Calculated properties

Task: estimate the DFT-r2SCAN result for tetragonal CaCoNiSi₂ [I-4m2].
Answer: volume 15 Å³ per atom